Simulation summary

mBJ+SOC predicts that NaYbS2 [R-3m] (on the lattice of NaYbSe2) has a me* of 0.72 m_e.

rev-vdW-DF2 predicts that hexagonal close-packed Pd (-1% (10-10) biaxial strain) has a density of states within about 0.2 eV of the Fermi energy of 2.429 states/eV per atom, a total energy per atom referenced to zero strain of 2.442 meV per atom and a half-trace of the in-plane stress tensor (compression negative) of -2.221 GPa.